Calculated properties

When the reaction Ni(CH2CHCH2)Cp(g) + 88/5 O3(g) → Ni(s) + 8 CO2(g) + 17/5 H2(g) + 88/5 O2(g) + 8/5 H2O(g) is calculated with RPBE//rev-vdW-DF2 (remark: this method missed its lab check, putting depositions too far uphill), the electronic energy of reaction is -62.08 eV, the Gibbs free energy change at 200 °C for gaseous reactants and products each at 1 bar is -70.12 eV, the Gibbs free energy change at 300 °C for gaseous reactants and products each at 1 bar is -71.75 eV and the Gibbs free energy change at 400 °C for gaseous reactants and products each at 1 bar is -73.35 eV. We ran optB88-vdW//rev-vdW-DF2 on the reaction TiF4(g) + 3/2 Si2H6(g) → TiSi2(s) + SiF4(g) + 9/2 H2(g) (remark: this method missed its lab check, putting depositions too far uphill) and found that its electronic energy of reaction is -1.26 eV, its Gibbs free energy change at 200 °C for gaseous reactants and products each at 1 bar is -2.60 eV, its Gibbs free energy change at 300 °C for gaseous reactants and products each at 1 bar is -2.84 eV and its Gibbs free energy change at 400 °C for gaseous reactants and products each at 1 bar is -3.10 eV. We ran optB88-vdW//rev-vdW-DF2 on W(s) formation from WF6(g) and 3 HCOOH(g) with 3 CO2(g) and 6 HF(g) as by-products (remark: this method missed its lab check, putting depositions too far uphill) and found that its electronic energy of reaction is 3.13 eV, its Gibbs free energy change at 200 °C for gaseous reactants and products each at 1 bar is -0.21 eV, its Gibbs free energy change at 300 °C for gaseous reactants and products each at 1 bar is -0.87 eV and its Gibbs free energy change at 400 °C for gaseous reactants and products each at 1 bar is -1.52 eV.